Calculated properties

r2SCANh run on InLu7O32Ta8 (space group C2) finished: density = 9.38 g/cm³, energy above competing phases = 5 meV/atom
DFT-r2SCAN run on Pr2GaSe (space group Cmcm), neutral Se vacancy (remark: 4f moments left out) finished: change of the net moment by a vacancy = 0.00 μB